According to BEEF-vdW, Sn4CuPd2 (R-3m) (pressure: 1 GPa) has a density of states within about 0.2 eV of the Fermi level of 0.400 states/eV per atom. According to r2SCAN+D3(BJ), ZrSe2 (R-3m) (-0.75% isotropic strain within the (0001) plane) has a calculated band gap of 0.47 eV. In the lab, unstrained ZrSe2 (1T, P-3m1) shows a band gap of 1.1 eV.